Calculated properties

tungsten (110) surface with an ordered (2×1) oxygen adlayer in three-fold hollows at half-monolayer coverage, bis(ethylcyclopentadienyl)ruthenium adsorbed, 1.13 nm² cell, gas at 10 Pa
functional: transition-state theory on r²SCAN+rVV10
remark: not checked against measurements
lg θ_eq for molecular adsorption at 250 °C, with no reactions considered: -3.8